Computed values

amorphous Ga-Zn oxide (Ga:Zn = 2:1), Ga atom (bonded to 4 O; to 5 O without the defect; 2.30 Å from the defect) at an O vacancy holding two H (charge +2; as one H on metal and a hydroxyl; the missing O was bonded to 2 Ga and 2 Zn; nearest metals Ga at 1.7 Å, Ga at 2.3 Å, Zn at 2.4 Å, Zn at 2.5 Å and Ga at 3.5 Å) by LAK on r2SCAN geometries (remark: such values missed their lab check; a learned potential made the glass) -> C_Q(⁷¹Ga) -15.3 MHz
In-Zn-O in the amorphous phase (In:Zn at. ratio 2:1), O atom (bonded to 3 In and 1 Zn at 2.05 to 2.20 Å), defect-free, quenched sample 8 by DFT-r2SCAN (remark: such values missed their lab check; a learned potential made the glass) -> ¹⁷O quadrupole coupling C_Q (eQV_zz/h) -2.28 MHz, η (EFG) 0.14
OH-terminated α-cristobalite SiO2(101) with 4.9 single Si-OH groups per nm², band of the bend of OH bonded to Si (mixed with the Si-O stretch of OH bonded to Si; motion of the slab's own bonds; the 3rd highest in wavenumber of 3 such; one mode per cell) at the reacting site after the step O-H* + HfCp(NMe2)3 → O-Hf(C5H5)(NMe2)2* + HNMe2, 1.6 nm² cell by DFT-PBEsol (remark: such values missed their lab check in r2SCAN+rVV10; the product may have lower forms) -> ω_harm 978 cm-1
shorted metal-ferroelectric-metal structure of Pca2_1 HfO2(001) with Ta-terminated TaC(111) as top and bottom electrodes, 8 cation planes thick, rock-salt TaC strained to fit the film, abrupt single-domain model, polarization counted from cubic fluorite by TASK on r2SCAN+rVV10 geometries (remark: not checked against measurements) -> out-of-plane electric field in the film (negative when opposite to the polarization) 4.9 MV/cm
amorphous HfO2 surface at a coverage of 6.7 OH per nm², Cl atom (in Cl5W; bonded to W; Cl-W 2.34 Å) of reacted WCl6 (split into Cl5W (on Hf and O) and Cl (on Hf)), coverage 0.84 per nm² by r2SCAN+rVV10 (remark: one small patch, and a learned potential made the glass; other products may be lower) -> Δz above the uppermost heavy atom of the adsorbate-free surface 2.3 Å
diamond cubic Si (Fd-3m), Au on Si's site next to interstitial O, net spin 1 μB at charge 0 and 0 μB at charge -1 by DD-r2SCAN (remark: such barriers missed their lab check, and real ones can be far lower) -> height of the crossing point above the initial-state minimum in the configuration coordinate diagram, electron capture at q = 0 0.25 eV, electron capture barrier from Marcus theory (initial charge state 0) 0.20 eV, Marcus activation energy for hole capture by the defect in charge state -1 0.72 eV
Ru (P63/mmc), C-N pair (interstitial C and interstitial N), 96-site supercell, 3.53 Å apart, sharing 1 host neighbour, C beside 6 Ru, N beside 6 Ru by RPBE on rescaled r2SCAN geometries (remark: not checked against measurements) -> E_b (positive if bound) -0.073 eV
transition state for gas-phase ligand exchange between ReF6 and AlH3 to give ReHF5 and AlH2F, doublet path, step 2 of 2 by ωB97X-D3(BJ) -> Al–F separation for the bond created by the reaction 1.73 Å, Al-F MBO (bond formed on reaction) 0.78
the aqueous cleavage of the Y-O bond of Y(OH)2(H2O)-OY(OH)2(H2O) (a cluster model of Y2O3) by H2O2 (keeping its O-O bond), 3 further explicit waters, etchant at 1 mol/L, a path on which the metal first binds the new group by LC-ωPBE-D3(BJ)/SMD//B3LYP-D4 (remark: this method missed its lab check; includes the metal's uptake of water; the metal may hold too few waters; forms with a further bridge, which can be much lower, were left out) -> ΔG of the reactant complex vs. separated reactants (25 °C) -69.9 kJ mol⁻¹, free energy of the Y–O bond-forming transition state TS1 relative to the isolated reactants at 25 °C -39.1 kJ mol⁻¹, intermediate free energy referenced to the free reactants (bond not yet broken, entering group other than water bonded to the metal, 25 °C) -85.4 kJ mol⁻¹, free energy of the second transition state (Y–O bond breaking) relative to the isolated reactants at 25 °C -42.1 kJ mol⁻¹, ΔG_PC relative to isolated reactants (T = 25 °C) -60.5 kJ mol⁻¹
interstitial Ir in amorphous Sc2O3, Fermi level at mid-gap by HSE06 on r2SCAN geometries (remark: not checked against measurements; a learned potential made the glass) -> charge state with the lowest formation energy 1 e
H_i near the o-HfO2(100)/a-SiO2 interface, 1.9 Å into the amorphous SiO2 from interface 1, bonded to 1 O at charge +1, bonded to 1 Si at charge -1 by TASK (remark: one site in one model; the H stays a proton, with its electrons on the stack's own atoms; its depth differs with its charge; the same calculation in HSE06 missed its lab check) -> effective electron correlation energy, U_eff, of the defect in charge state 0 -3.60 eV
one H sitting in an O vacancy of amorphous In-Si oxide having In:Si = 5:1, mean over sites by DFT-r2SCAN (remark: a learned potential made the glass; not checked against measurements; in r2SCAN it would probably ionise first at some sites) -> lowest single-hop barrier from metal-bound H to hydroxyl, charge state +1 1.15 eV, lowest saddle-point energy relative to the initial site for one H hop between metals, q = +1 1.34 eV